ordered Sn0.5Si0.5O2 [No. 30] / DFT (PBE) / formation enthalpy: -1.96 eV per atom
GeWO5 [No. 107] / DFT (PBEsol) / computed direct band gap: 2.195 eV
intermetallic Mo2Ni3Ag3 [No. 6] / PET-OMat-S (machine-learned potential) / V/N: 14.6 Å^3/atom
titanium niobium nitride (Ti3NbN4) [No. 166], under biaxial strain of +4.5% in the (0001) plane, other dimensions fixed / DFT (PBEsol) / mean NN distance: 2.179 Å / min. Nb–1NN distance: 2.230 Å / d_max from Nb to its first coordination shell: 2.236 Å